| Formula | Theory | Remark | Result |
|---|---|---|---|
| Σ75 (7-51)[11-2] symmetric tilt grain boundary in rock-salt MgO | DFT (r2SCAN) | not checked against measurements | W_sep referenced to bulk-cut surfaces after relaxation 3.24 J m⁻²; work of separation of the perfect crystal along the grain boundary planes 5.50 J m⁻² |
| Σ21 (4-21)[11-2] symmetric tilt grain boundary in rock-salt TaC | DFT (r2SCAN) | not checked against measurements | W_sep referenced to bulk-cut surfaces after relaxation 3.38 J m⁻²; work of separation of the perfect crystal along the grain boundary planes 5.98 J m⁻² |
| Σ41 (540)[001] symmetric tilt grain boundary in fcc Al | DFT (r2SCAN) | not checked against measurements | W_sep referenced to bulk-cut surfaces after relaxation 1.78 J m⁻²; work of separation of the perfect crystal along the grain boundary planes 2.25 J m⁻² |
| Σ43 (335)[1-10] symmetric tilt grain boundary in diamond-cubic Si | DFT (r2SCAN) | not checked against measurements; may depend on the cell's size | W_sep referenced to bulk-cut surfaces after relaxation 2.72 J m⁻² |
| twin boundary on (33-62) in WC-type TaN | DFT (r2SCAN) | not checked against measurements | W_sep referenced to bulk-cut surfaces after relaxation 3.99 J m⁻²; work of separation of the perfect crystal along the grain boundary planes 6.87 J m⁻² |
| Σ9 (110)/(-7-78)[1-10] asymmetric tilt grain boundary in bcc Ta | DFT (r2SCAN) | not checked against measurements; may depend on the cell's size | W_sep referenced to bulk-cut surfaces after relaxation 4.15 J m⁻² |
| (-113) twin interface in monoclinic HfO2 | DFT (r2SCAN) | not checked against measurements; may depend on the cell's size | W_sep referenced to bulk-cut surfaces after relaxation 2.79 J m⁻² |
| Σ5 (310)[001] symmetric tilt grain boundary in diamond-cubic C | DFT (r2SCAN) | not checked against measurements | W_sep referenced to bulk-cut surfaces after relaxation 11.23 J m⁻²; work of separation of the perfect crystal along the grain boundary planes 13.92 J m⁻² |
| the Σ17 (410)[001] symmetric tilt grain boundary in bcc Nb | DFT (r2SCAN) | not checked against measurements; may depend on the cell's size | W_sep referenced to bulk-cut surfaces after relaxation 3.73 J m⁻² |
| the Σ77 (8-23)[11-2] symmetric tilt grain boundary in bcc W | DFT (r2SCAN) | not checked against measurements | W_sep referenced to bulk-cut surfaces after relaxation 5.20 J m⁻²; work of separation of the perfect crystal along the grain boundary planes 8.04 J m⁻² |
| the Σ17 (334)[1-10] symmetric tilt grain boundary in rock-salt TiN | DFT (r2SCAN) | not checked against measurements | W_sep referenced to bulk-cut surfaces after relaxation 4.35 J m⁻²; work of separation of the perfect crystal along the grain boundary planes 6.64 J m⁻² |